Sn2Pb3S3Se2 (space group I4mm, no. 107) was studied in r2SCAN, where its volume equals 27.3 Å³/atom. Sb replacing Te (Sb_Te) in Hg2STe (space group P-4m2, no. 115) (site fraction 1/8) was studied in BLYP (remark: doubtful: it includes the strain energy of another functional's geometry), where its substitution energy equals 0.78 eV. Al2Ir (space group P-62m, no. 189) was studied in PBEsol, where its formation energy equals -0.75 eV/atom. Within PET-MAD-S 1.6 (machine-learned potential), zinc-blende BePo (space group F-43m) is found to have a shear modulus (Hill average) of 32.23 GPa, a Young's modulus (Hill average) of 78.87 GPa, an elastic constant C11 of 78.12 GPa, an elastic constant C12 of 32.23 GPa, an elastic constant C44 of 40.48 GPa and a Poisson's ratio (Hill average) of 0.223. In substituting for Au (site 1 of 2) in Ba8RhAu4 (space group R-3m) (1 in 8) was studied in r2SCAN, where its lattice constant a equals 9.416 Å, its lattice constant c equals 22.75 Å, its mean distance from the doped site to its 6 nearest neighbours equals 3.622 Å and its change in volume per atom equals 2.433 %. Within PBEsol+SOC, Mn replacing Cu (Mn_Cu) in chalcopyrite InCuTe2 (site fraction 1/10) (remark: doubtful: the moment doesn't fit the electron count, so bands are partly filled on this k-mesh) is found to have a net spin moment of the cell of 4.761 μB, a largest spin moment on one atom of 4.089 μB and a largest orbital moment on one atom, in size of 0.031 μB. Within N12, the (101) surface plane of AlFe2 (space group I4/mmm, no. 139) (13.6 Å slab) is found to have a magnetic moment of 1.39 μB/atom. HfTl2Ga (space group Fmmm) was studied in PBEsol, where its density of states within about 0.4 eV of the Fermi level equals 0.394 states/eV per atom, its shear modulus (Hill average) equals 37.78 GPa, its Young's modulus (Hill average) equals 98.58 GPa, its Poisson's ratio (Hill average) equals 0.305, its longitudinal speed of sound in a polycrystal equals 3.226 km/s and its transverse speed of sound in a polycrystal equals 1.710 km/s.